When an Au dopant on a Pd site (next to 3 Pb and 6 Yb) in PbPdYb in P-62m (Au doping level: 5.56%) is calculated with PBEsol (remark: doubtful: the average over energy may be far from the value at the Fermi level itself, and can even change the other way), the DOS within ~0.4 eV of E_F is 4.338 states/eV per atom.